Calculated properties

| Compound | Symmetry | System | expt. | Functional | Remark | Result |
|---|---|---|---|---|---|---|
| CaAu$_{2}$GaAl | P4/nmm, tetragonal | neutral Al monovacancy, 30-atom supercell, referenced to the pure elements | - | SevenNet-0 (machine-learned potential) | - | formation energy 1.08 eV |
| Cd$_{2}$HgS$_{3}$ | Cmc2$_{1}$, orthorhombic | (100) slab, slab thickness = 18.6 Å | - | r²SCAN | - | surface energy 0.41 J/m² |
| In$_{5}$Ga$_{3}$Te$_{3}$Se$_{5}$ | P1, triclinic | neutral Se monovacancy (site 1 of 5), 32-atom supercell, referenced to the pure elements | - | rVV10 | - | formation energy 2.05 eV |
| BaTiO$_{3}$ | Amm2, orthorhombic | - | BaTiO3 (perovskite, P4mm): band gap = 3.3 eV (approximate) | r2SCAN0 | - | calculated widest gap near the Fermi level 4.795 eV; calculated gap between filled and empty levels 4.795 eV |
| Hg$_{2}$MnTcF$_{12}$ | C2/m, monoclinic | - | - | r2SCAN+D3(BJ) | - | largest spin moment on one atom 2.783 μB |
| Ba$_{2}$SiGeN$_{4}$ | I$\bar{4}$, tetragonal | - | - | PBEsol+D3(BJ) | doubtful: it includes the strain energy of another functional's geometry | energy of mixing from BaSiN2 and BaGeN2 in the I-42d structure 10.30 meV/atom |
| Ba$_{3}$Ru$_{2}$NiO$_{9}$ | P$\bar{3}$m1, trigonal | - | - | PBEsol+DMFT | not the ground state | largest lasting moment of a d shell in the paramagnet 2.296 μB; largest instantaneous moment of a d shell 2.631 μB |
| Zn$_{3}$S$_{2}$Te | P6$_{3}$mc, hexagonal | - | - | HSE03+SOC | - | calculated smallest direct gap 0.714 eV; hole mass (harmonic mean over directions) 0.264 m_e |
| K2PbSnAs2 | P3m1 | (11-20) surface, 4.2 Å film | - | HISS+SOC | - | calculated band gap 1.43 eV |
| Ba4MgIn | P4/mmm | neutral Mg-on-Ba antisite (13-fold site), 24-atom cell, from the pure elements | - | vdW-DF2 | doubtful: it includes the strain energy of another functional's geometry | formation energy 0.73 eV |
| Hf2NbWC4 | C2/m | - | - | LDA | - | density of states within about 0.2 eV of the Fermi level 0.329 states/eV per atom |
| L12 ScRh$_{3}$ | - | (111) slab, slab thickness = 4.5 Å | - | r²SCAN | - | mean distance to the nearest neighbour 2.639 Å; distance between the film's outermost nuclei 2.487 Å; shortest distance between two atoms 2.611 Å |
| Cs$_{2}$RhF$_{6}$ | P$\bar{3}$m1, trigonal | - | - | r²SCAN | doubtful: the run may have ended in a false, metastable or unconverged electronic or spin state | formation energy -2.47 eV per atom |
| Zn$_{6}$S$_{5}$Te | C2, monoclinic | (100) slab, slab thickness = 11.6 Å | - | r²SCAN | - | surface energy 0.53 J/m² |
| Mn2FePtNi8 | Cm | - | - | r2SCAN+rVV10 | - | net magnetic moment 1.36 μB per atom |
| MgCd$_{4}$O$_{5}$ | I4/m, tetragonal | (001) slab, slab thickness = 6.9 Å | - | PBEsol | - | electron affinity 4.58 eV |